Computed values

| Formula | Space group | Case | Functional | Remark | Surface energy σ [J m⁻²] |
|---|---|---|---|---|---|
| cubic Ag4(SeO4)Te(100) slab | P213 | - | DFT (r2SCAN) | - | 0.3 |
| tetragonal Li2ZnSnSe4 (lithium zinc tin selenide) | I-42m | (001) slab | r2SCAN+rVV10 | may be polar | 1.1 |
| huntite-type DyAl3(BO3)4(01-12) slab | - | - | DFT (r2SCAN) | - | 1.3 |
| monoclinic Ba2MgO3 (barium magnesium oxide) | C2/c | (001) slab | DFT (r2SCAN) | - | 0.8 |